## Li₂Mn₂CrO₆ in P2₁, no. 4
r2SCAN+U results
nearest-neighbour bond length d(Mn–O): 1.88 angstrom
nearest-neighbour bond length d(Cr–O): 1.97 angstrom
nearest-neighbour bond length d(Li–O): 2.00 angstrom

## Rb₂PbSnO₄ in Pmn2₁, no. 31
r2SCAN shifted to the HSE06 gap results
E_onset (direct absorption, α = 1/μm): 3.70 eV
calculated E_onset − E_g: 0.00 eV
E_onset (direct absorption, α = 10/μm): 3.87 eV
α_dir(589 nm): 0.00 per μm
ideal PCE at 0.5 μm absorber thickness (direct transitions only): 0.6 %

## YZr₂Cu₄Si₄ in Immm, no. 71
r2SCAN results
Re ε_r at 633 nm wavelength: 6.8
imaginary dielectric function ε_2(633 nm): 23

## K₄AgAuP₂ in C2/m, no. 12
r2SCAN+rVV10 results
E_form: -0.51 eV/atom